Computed values

| Compound | Symmetry | Case | Method | Remark | Result |
|---|---|---|---|---|---|
| ZnAs2O4 | P21/c | electrons | HSE06 + SOC | - | Seebeck coefficient α for a doping density of 1e+18/cm³ at room temperature -601 μV K⁻¹; Seebeck coefficient α for a doping density of 1e+19/cm³ at room temperature -403 μV K⁻¹; Seebeck coefficient α for a doping density of 1e+20/cm³ at room temperature -208 μV K⁻¹; Seebeck coefficient α for a doping density of 1e+21/cm³ at room temperature -58 μV K⁻¹ |
| SrBi2O4 | R-3m | electrons | HSE06 + SOC | - | Seebeck coefficient α for a doping density of 1e+18/cm³ at room temperature -705 μV K⁻¹; Seebeck coefficient α for a doping density of 1e+19/cm³ at room temperature -507 μV K⁻¹; Seebeck coefficient α for a doping density of 1e+20/cm³ at room temperature -309 μV K⁻¹; Seebeck coefficient α for a doping density of 1e+21/cm³ at room temperature -115 μV K⁻¹ |
| Y2ZnS4 | Fd-3m | electrons | r2SCAN + SOC | - | Seebeck coefficient α for a doping density of 1e+18/cm³ at room temperature -326 μV K⁻¹; Seebeck coefficient α for a doping density of 1e+19/cm³ at room temperature -146 μV K⁻¹; Seebeck coefficient α for a doping density of 1e+20/cm³ at room temperature -41 μV K⁻¹ |
| Cd₂Mg₂Se₃Te | C2, No. 5 | electron carriers | r2SCAN + SOC | - | Seebeck coefficient α for a doping density of 1e+18/cm³ at room temperature -272 μV K⁻¹; Seebeck coefficient α for a doping density of 1e+19/cm³ at room temperature -106 μV K⁻¹; Seebeck coefficient α for a doping density of 1e+20/cm³ at room temperature -28 μV K⁻¹ |
| FO₃SbSe | P2₁/m, No. 11 | electron carriers | HSE06 + SOC | - | Seebeck coefficient α for a doping density of 1e+18/cm³ at room temperature -662 μV K⁻¹; Seebeck coefficient α for a doping density of 1e+19/cm³ at room temperature -464 μV K⁻¹; Seebeck coefficient α for a doping density of 1e+20/cm³ at room temperature -271 μV K⁻¹; Seebeck coefficient α for a doping density of 1e+21/cm³ at room temperature -102 μV K⁻¹ |
| AuMgO₂ | Cmmm, No. 65 | p-type conduction | r2SCAN + SOC | The undoped crystal's own electrons and holes change the coefficient by 10 μV/K or more up to 10²⁰ per cm³ at 300 K, up to 10²⁰ at 600 K and up to 10²¹ at 900 K, and the second set's often at heavier doping and lower temperature too. Those values, of which some even have their sign reversed, hang on the overlap, and on giving electrons and holes the same relaxation time. r2SCAN can close a real gap. HSE06 gives these bands a gap of 0.37 eV | Seebeck coefficient α for a doping density of 1e+18/cm³ at room temperature -27 μV K⁻¹; Seebeck coefficient α for a doping density of 1e+19/cm³ at room temperature -26 μV K⁻¹; Seebeck coefficient α for a doping density of 1e+20/cm³ at room temperature -14 μV K⁻¹; Seebeck coefficient α for a doping density of 1e+21/cm³ at room temperature 23 μV K⁻¹ |
| Pd3Ga7 | Im-3m | holes | HSE06 + SOC | - | Seebeck coefficient α for a doping density of 1e+18/cm³ at room temperature 2 μV K⁻¹; Seebeck coefficient α for a doping density of 1e+19/cm³ at room temperature 2 μV K⁻¹; Seebeck coefficient α for a doping density of 1e+20/cm³ at room temperature 1 μV K⁻¹; Seebeck coefficient α for a doping density of 1e+21/cm³ at room temperature 1 μV K⁻¹ |
| Mg₂O₇Ta₂ | P1̄, No. 2 | p-type conduction | r2SCAN + SOC | - | Seebeck coefficient α for a doping density of 1e+18/cm³ at room temperature 702 μV K⁻¹; Seebeck coefficient α for a doping density of 1e+19/cm³ at room temperature 504 μV K⁻¹; Seebeck coefficient α for a doping density of 1e+20/cm³ at room temperature 308 μV K⁻¹; Seebeck coefficient α for a doping density of 1e+21/cm³ at room temperature 130 μV K⁻¹ |
| NaBC₆H₃F₅ | P2₁, No. 4 | p-type conduction | r2SCAN + SOC | - | Seebeck coefficient α for a doping density of 1e+18/cm³ at room temperature 733 μV K⁻¹; Seebeck coefficient α for a doping density of 1e+19/cm³ at room temperature 535 μV K⁻¹; Seebeck coefficient α for a doping density of 1e+20/cm³ at room temperature 339 μV K⁻¹; Seebeck coefficient α for a doping density of 1e+21/cm³ at room temperature 154 μV K⁻¹ |
| Hf2FePdSb2 | I-42d | holes | r2SCAN + SOC | The undoped crystal's own electrons and holes change the coefficient by 10 μV/K or more up to 10¹⁹ per cm³ at 900 K, and the second set's often at heavier doping and lower temperature too. Those values hang on the gap, and on giving electrons and holes the same relaxation time. HSE06 gives these bands a gap of 1.20 eV | Seebeck coefficient α for a doping density of 1e+18/cm³ at room temperature 709 μV K⁻¹; Seebeck coefficient α for a doping density of 1e+19/cm³ at room temperature 511 μV K⁻¹; Seebeck coefficient α for a doping density of 1e+20/cm³ at room temperature 314 μV K⁻¹; Seebeck coefficient α for a doping density of 1e+21/cm³ at room temperature 136 μV K⁻¹ |
| N₇Si₄SrY | P6₃mc, No. 186 | p-type conduction | r2SCAN + SOC | - | Seebeck coefficient α for a doping density of 1e+18/cm³ at room temperature 687 μV K⁻¹; Seebeck coefficient α for a doping density of 1e+19/cm³ at room temperature 489 μV K⁻¹; Seebeck coefficient α for a doping density of 1e+20/cm³ at room temperature 293 μV K⁻¹; Seebeck coefficient α for a doping density of 1e+21/cm³ at room temperature 106 μV K⁻¹ |
| BaCr₂K₂O₈ | R3̄m, No. 166 | electron carriers | r2SCAN + SOC | - | Seebeck coefficient α for a doping density of 1e+18/cm³ at room temperature -743 μV K⁻¹; Seebeck coefficient α for a doping density of 1e+19/cm³ at room temperature -544 μV K⁻¹; Seebeck coefficient α for a doping density of 1e+20/cm³ at room temperature -347 μV K⁻¹; Seebeck coefficient α for a doping density of 1e+21/cm³ at room temperature -154 μV K⁻¹ |
| O₈P₂PbTi | C2/c, No. 15 | electron carriers | r2SCAN + SOC | - | Seebeck coefficient α for a doping density of 1e+18/cm³ at room temperature -727 μV K⁻¹; Seebeck coefficient α for a doping density of 1e+19/cm³ at room temperature -529 μV K⁻¹; Seebeck coefficient α for a doping density of 1e+20/cm³ at room temperature -331 μV K⁻¹; Seebeck coefficient α for a doping density of 1e+21/cm³ at room temperature -138 μV K⁻¹ |
| AsO₅P | P2₁2₁2₁, No. 19 | electron carriers | r2SCAN + SOC | - | Seebeck coefficient α for a doping density of 1e+18/cm³ at room temperature -410 μV K⁻¹; Seebeck coefficient α for a doping density of 1e+19/cm³ at room temperature -218 μV K⁻¹; Seebeck coefficient α for a doping density of 1e+20/cm³ at room temperature -71 μV K⁻¹ |
| O₁₂Rh₂S₃ | R3̄, No. 148 | electron carriers | r2SCAN + SOC | The electrons are so heavy that they may hop rather than move in bands, which the calculation assumes | Seebeck coefficient α for a doping density of 1e+18/cm³ at room temperature -748 μV K⁻¹; Seebeck coefficient α for a doping density of 1e+19/cm³ at room temperature -549 μV K⁻¹; Seebeck coefficient α for a doping density of 1e+20/cm³ at room temperature -350 μV K⁻¹; Seebeck coefficient α for a doping density of 1e+21/cm³ at room temperature -148 μV K⁻¹ |
| Nb₂O₇Ti | Cm, No. 8 | p-type conduction | HSE06 + SOC | The holes are so heavy that they may hop rather than move in bands, which the calculation assumes | Seebeck coefficient α for a doping density of 1e+18/cm³ at room temperature 713 μV K⁻¹; Seebeck coefficient α for a doping density of 1e+19/cm³ at room temperature 514 μV K⁻¹; Seebeck coefficient α for a doping density of 1e+20/cm³ at room temperature 314 μV K⁻¹; Seebeck coefficient α for a doping density of 1e+21/cm³ at room temperature 102 μV K⁻¹ |